Simulation summary

Calculations on a phosphorus-on-nitrogen substitution (next to 1 Hf and 5 Zr) in HfZr2N3 (I4/mmm) (1 in 15) with r2SCAN meta-GGA yield a unit-cell parameter a of 3.262 Å, a lattice parameter c of 13.88 Å, an average nearest-neighbor distance at the 6-coordinate dopant site of 2.438 Å and a volume change per atom of 3.472 %.